r2SCAN+rVV10 + harmonic transition-state theory on rescaled r2SCAN geometries and vibrations predicts that C interstitial migration in AlTi2N (space group #194) (resting configuration: C substituting for N, displaced N atom pushed off its site, minimum-diffusivity direction [001]) (remark: not checked against measurements; the lowest interstitial has a host atom off its site, which may take a high barrier to reach; in the undisturbed crystal it would dissolve less, bind to vacancies more strongly and perhaps move faster; reaching this path from the most stable site may cost more) has a log10 of the diffusion coefficient in m²/s at 100 °C of -69.5, a log10 of the diffusion coefficient in m²/s at 400 °C of -41.1, a log10 of the diffusion coefficient in m²/s at 800 °C of -28.0, an effective activation energy of diffusivity, −k_B d(ln D)/d(1/T), at 400 °C of 4.72 eV and a common logarithm of the diffusion frequency factor D₀ in m²/s at 400 °C of -5.8.

HSE06-D3(BJ)//r2SCAN+rVV10 predicts that the etch step Cl(g) → Cl (on its neighbour Si), with none of the surface's bonds parted (the first reaction of Cl• near the C-Si back bond of (*Si)2(*SiCl)CCl; C in place of the reacting Si atom) on Si(100)(2×1)-Cl, one Cl atop each dimer atom (simulation cell with a 1.18 nm² cross-section parallel to the surface) (remark: not checked against measurements; without the halogen atom's spin-orbit coupling) has an adsorption energy of the unreacted molecule (negative = exothermic) of -0.26 eV.

DFT-r2SCAN predicts that the 12 O atoms (those within 4 Å of the defect) at an O vacancy holding one H (charge +1; as H on metal; the missing O was bonded to 4 In; nearest metals In at 1.9 Å, In at 2.2 Å, In at 2.2 Å, In at 2.7 Å and In at 3.4 Å) in a-In2O3 (remark: not checked against measurements; a learned potential made the glass; without the cell's charged background, about 0.2 eV higher per unit of positive charge) has an average initial-state O 1s core-level binding energy shift relative to the same atoms in the defect-free structure of 0.09 eV.

HSE06 on r2SCAN geometries gives an In atom (with a share of the trapped electrons; neighbours O at 2.17, 2.19, 2.20, 2.27 and 2.38 Å; nearest metal Zn at 2.71 Å; 2.01 Å from the defect) at an O vacancy holding one H (charge -1; as H on metal; the missing O was bonded to 1 In, 1 Ga and 2 Zn; nearest metals Ga at 1.5 Å, Zn at 1.9 Å, In at 2.0 Å, Zn at 2.7 Å and Zn at 2.8 Å) in amorphous phase of In-Ga-Zn-O with 5:1:6 cation stoichiometry (remark: such values missed their lab check, which had only other elements; a learned potential made the glass; it may ionize in a larger cell; metals trap two of the electrons, and in HSE06 such forms are almost never as stable as charge +1) a nuclear quadrupole interaction constant C_Q(¹¹⁵In) of -214 MHz and a η (EFG) of 0.66.

HISS predicts that a regular Hf atom (as a self-trapping site) near the interface of HfO2/nitrided SiO2 on Si(001) (0.5 Å into the a-SiO2 layer from interface 3, its second interface with HfO2, bonded to 2 N and 3 O) (remark: one site in one model; shallow levels aren't counted) has a charge state stable for all Fermi levels in the Si band gap of 0.00 e.

HSE06 ΔSCF on r2SCAN+rVV10 geometries predicts that a C atom (in C2H6In; bonded to 3 H and In; one of 2 alike) of the adsorbed product of the step InMe3 → InMe2* + Me* on bare rutile TiO2(110) (coverage 0.87 per nm²) (remark: its lab check passed, but had no case like this; the product may have lower forms) has a binding energy E_b of the carbon 1s level with respect to the vacuum level of the surface without adsorbates (calibrated to one measured line) of 289.63 eV.

r2SCAN on HSE06 geometries gives a substitutional Mg impurity at the Al site complexed with a substitutional Zn impurity at the Al site in alpha-Al2O3 (charge 0, spin 1, about C1 symmetry, nucleus: O with 3 Al at 1.85 to 1.98 Å and 1 Zn at 1.93 Å, 2.89 Å from the atom with the most spin) an eQV_zz/h at the ¹⁷O nucleus of -4.27 MHz and a Voronoi spin population of the atom of 0.158 electrons.

r2SCAN-D4/SMD//B3LYP-D4 with 12 explicit outer waters predicts that aqueous complex formation ([Zn(H2O)6]^2+ + C6H8N3O2^- = [Zn(C6H8N3O2)(H2O)3]^+ + 3 H2O) (ligand, in any protonation state: L-histidinate) (remark: the same calculation in ωB97M-V/SMD missed its lab check; the method's mean absolute error on like measurements is 2.9 log units) has a lg K for complex formation at 25 °C of 10.4.

r2SCAN+rVV10 gives the reaction Si-O + CH3OH → Si-OCH3 + H-O of one molecule with one Si-O bond in Si2N2O (amorphous) (at one 1.63 Å bond picked for a low transition state and for a low product, with the attacked Si bonded to 3 O and 1 N, and the leaving O to 2 Si at an angle of 120° to the bond, at the transition state) (remark: a learned potential made the glass; the attacked bond doesn't fully break) a net Bader charge of the silicon atom under attack of 3.21 e, a QTAIM charge of the leaving O atom of -1.57 e, a net Bader charge on the reacting molecule's O of -1.37 e and a partial charge (Bader) on the transferred H of 0.65 e.

harmonic transition-state theory on r2SCAN+rVV10//rev-vdW-DF2 predicts that bond scission in SiBrN(CH3)2* to give N(CH3)2* and SiBr* on ZrSi2(021) with Si termination (axis convention c < a < b) (remark: the same calculation in rev-vdW-DF2 missed its lab check on barriers) has a base-10 logarithm of the forward reaction rate constant in s⁻¹ at 200 °C of 6.6, a base-10 logarithm of the forward reaction rate constant in s⁻¹ at 300 °C of 7.6, a base-10 logarithm of the forward reaction rate constant in s⁻¹ at 400 °C of 8.2 and a log10 of the reverse reaction rate per site in s⁻¹ at unit coverages and 300 °C of 1.9.

transition-state theory on RPBE//r2SCAN+rVV10 predicts that the ligand transfer F* + BF2Cl → Cl* + BF3, which hands Cl to a top Hf atom (originally bonded to 6 F) on HfF4(100) (simulation cell with a 1.52 nm² cross-section parallel to the surface) (remark: r2SCAN+rVV10 missed its lab check on barriers; the products lie above the transition state) has a log10(rate/s⁻¹) per free site, from the gas at 1 Torr and 150 °C of -4.9, a log10(rate/s⁻¹) per free site, from the gas at 1 Torr and 250 °C of -3.9 and a log10(rate/s⁻¹) per free site, from the gas at 1 Torr and 350 °C of -3.1.

spin-polarized r2SCAN+rVV10 on geometries relaxed without spin gives a zero-bias MIM junction of FE Hf0.5Zr0.5O2(001) (Pca2_1) with Mo(110) on both sides (film 8 cation planes thick, ordered alloying, bcc Mo at the film's in-plane lattice constant, sharp monodomain, cubic fluorite reference for P, Ti monolayer substituting the top electrode's film-side first plane) (remark: not checked against measurements) an energy difference between polarization states (up minus down) of 0.64 J/m^2.